First-principles data

NaZn2GaS4 (No. 121) by r2SCAN+SOC -> spin-orbit split-off energy 0.068 eV, valence-band spin-splitting energy 0.00 meV, linear-in-k valence-band spin-splitting parameter 0.06 eV Å, conduction-band spin splitting 0.00 meV
Tl6MgBr8 (No. 225) by r2SCAN+SOC -> spin-orbit split-off energy 0.077 eV, valence-band spin-splitting energy 0.00 meV, linear-in-k valence-band spin-splitting parameter 0.00 eV Å, conduction-band spin splitting 0.00 meV, spin-splitting strength α in the conduction band 0.00 eV Å
K3PtIn3O8 (R-3m) by r2SCAN+SOC -> spin-orbit split-off energy 0.33 eV, valence-band spin-splitting energy 0.00 meV, linear-in-k valence-band spin-splitting parameter 0.00 eV Å, conduction-band spin splitting 0.00 meV, spin-splitting strength α in the conduction band 0.00 eV Å
K3OAt (No. 221) by r2SCAN+SOC -> spin-orbit split-off energy 0.047 eV, valence-band spin-splitting energy 0.00 meV, linear-in-k valence-band spin-splitting parameter 0.00 eV Å, conduction-band spin splitting 0.00 meV, spin-splitting strength α in the conduction band 0.00 eV Å
LiCu3HfS4 (P-43m) by r2SCAN+SOC -> spin-orbit split-off energy 0.096 eV, valence-band spin-splitting energy 0.00 meV, conduction-band spin splitting 0.00 meV
InGa2As3 (No. 9) by r2SCAN+SOC -> spin-orbit split-off energy 0.33 eV, valence-band spin-splitting energy 0.00 meV, linear-in-k valence-band spin-splitting parameter 0.13 eV Å, conduction-band spin splitting 0.00 meV
NaLiLa2S4 (Imma) by r2SCAN+SOC -> spin-orbit split-off energy 0.10 eV, valence-band spin-splitting energy 0.00 meV, linear-in-k valence-band spin-splitting parameter 0.00 eV Å, conduction-band spin splitting 0.00 meV, spin-splitting strength α in the conduction band 0.00 eV Å
ZnAlAsSe (No. 160) by r2SCAN+SOC -> spin-orbit split-off energy 0.30 eV, valence-band spin-splitting energy 0.00 meV, conduction-band spin splitting 0.00 meV
Cu2MoSe4 (No. 111) by r2SCAN+SOC -> spin-orbit split-off energy 0.10 eV, valence-band spin-splitting energy 5 meV, linear-in-k valence-band spin-splitting parameter 0.11 eV Å, conduction-band spin splitting 0.00 meV, spin-splitting strength α in the conduction band 0.09 eV Å
RaSnO3 (No. 221) by r2SCAN+SOC -> spin-orbit split-off energy 0.018 eV, valence-band spin-splitting energy 0.00 meV, linear-in-k valence-band spin-splitting parameter 0.00 eV Å, conduction-band spin splitting 0.00 meV, spin-splitting strength α in the conduction band 0.00 eV Å
Cs2SeBr6 (Fm-3m) by r2SCAN+SOC -> spin-orbit split-off energy 0.26 eV, valence-band spin-splitting energy 0.00 meV, linear-in-k valence-band spin-splitting parameter 0.00 eV Å, conduction-band spin splitting 0.00 meV, spin-splitting strength α in the conduction band 0.00 eV Å
Sr2NiHfO6 (No. 225) by r2SCAN+SOC -> spin-orbit split-off energy 0.019 eV, valence-band spin-splitting energy 0.00 meV, linear-in-k valence-band spin-splitting parameter 0.00 eV Å, conduction-band spin splitting 0.00 meV, spin-splitting strength α in the conduction band 0.00 eV Å
Ba5Sb2O2 (No. 123) by r2SCAN+SOC -> spin-orbit split-off energy 0.52 eV, valence-band spin-splitting energy 0.00 meV, linear-in-k valence-band spin-splitting parameter 0.00 eV Å, conduction-band spin splitting 0.00 meV, spin-splitting strength α in the conduction band 0.00 eV Å
Sc2Se3 (P21/m) by r2SCAN+SOC -> spin-orbit split-off energy 0.41 eV, valence-band spin-splitting energy 0.00 meV, linear-in-k valence-band spin-splitting parameter 0.00 eV Å, conduction-band spin splitting 0.00 meV, spin-splitting strength α in the conduction band 0.00 eV Å
Ca4SbTe2I (No. 139) by r2SCAN+SOC -> spin-orbit split-off energy 0.61 eV, valence-band spin-splitting energy 0.00 meV, linear-in-k valence-band spin-splitting parameter 0.00 eV Å, conduction-band spin splitting 0.00 meV, spin-splitting strength α in the conduction band 0.00 eV Å
CdZnSi2P4 (I-4) by r2SCAN+SOC -> spin-orbit split-off energy 0.067 eV, valence-band spin-splitting energy 1 meV, linear-in-k valence-band spin-splitting parameter 0.07 eV Å, conduction-band spin splitting 0.00 meV, spin-splitting strength α in the conduction band 0.05 eV Å
cubic CsK2Sb by r2SCAN+SOC -> spin-orbit split-off energy 0.49 eV, valence-band spin-splitting energy 0.00 meV, linear-in-k valence-band spin-splitting parameter 0.00 eV Å, conduction-band spin splitting 0.00 meV, spin-splitting strength α in the conduction band 0.00 eV Å
NaHIBr (No. 8) by r2SCAN+SOC -> spin-orbit split-off energy 0.91 eV, valence-band spin-splitting energy 21 meV, linear-in-k valence-band spin-splitting parameter 0.23 eV Å, conduction-band spin splitting 9 meV, spin-splitting strength α in the conduction band 0.07 eV Å
Mg3Hg2Se5 (No. 119) by r2SCAN+SOC -> spin-orbit split-off energy 0.23 eV, valence-band spin-splitting energy 5 meV, linear-in-k valence-band spin-splitting parameter 0.27 eV Å, conduction-band spin splitting 0.00 meV
K2UZrO6 (No. 225) by r2SCAN+SOC -> spin-orbit split-off energy 0.018 eV, valence-band spin-splitting energy 0.00 meV, linear-in-k valence-band spin-splitting parameter 0.00 eV Å, conduction-band spin splitting 0.00 meV, spin-splitting strength α in the conduction band 0.00 eV Å
Cs3RhH6 (No. 225) by r2SCAN+SOC -> spin-orbit split-off energy 0.19 eV, valence-band spin-splitting energy 0.00 meV, linear-in-k valence-band spin-splitting parameter 0.00 eV Å, conduction-band spin splitting 0.00 meV, spin-splitting strength α in the conduction band 0.00 eV Å
SrHfF6 (Fm-3m) by r2SCAN+SOC -> spin-orbit split-off energy 0.031 eV, valence-band spin-splitting energy 0.00 meV, linear-in-k valence-band spin-splitting parameter 0.00 eV Å, conduction-band spin splitting 0.00 meV, spin-splitting strength α in the conduction band 0.00 eV Å
Na4Br3Cl (No. 221) by r2SCAN+SOC -> spin-orbit split-off energy 0.45 eV, valence-band spin-splitting energy 0.00 meV, linear-in-k valence-band spin-splitting parameter 0.00 eV Å, conduction-band spin splitting 0.00 meV, spin-splitting strength α in the conduction band 0.00 eV Å
MgHgSn2P4 (No. 82) by r2SCAN+SOC -> spin-orbit split-off energy 0.10 eV, valence-band spin-splitting energy 0.00 meV, conduction-band spin splitting 0.00 meV, spin-splitting strength α in the conduction band 0.13 eV Å